Calculated properties

Crystal	Space group	Method	Reflectivity at 450 nm [%]	Reflectivity at 550 nm [%]	Reflectivity at 633 nm [%]	Reflectivity at 650 nm [%]
Mg₅Au₆Al	Immm	r2SCAN	86	86	85	84
Y₂MgFeC	P4/mmm	r2SCAN	50	52	49	48
Y2Ni4InSn3	P-4m2	r2SCAN	38	42	50	52
HfZr2Ni9	P4/mmm	r2SCAN	60	68	61	61
Ti₈Pt₃Ag	P4/mmm	r2SCAN	57	62	62	61
YNi4ZnGa2	R-3m	r2SCAN	52	58	61	62
MgAu₆Zn₈	R-3	r2SCAN	63	59	59	60
Ba4IrGa3	Pmm2	r2SCAN	46	48	47	47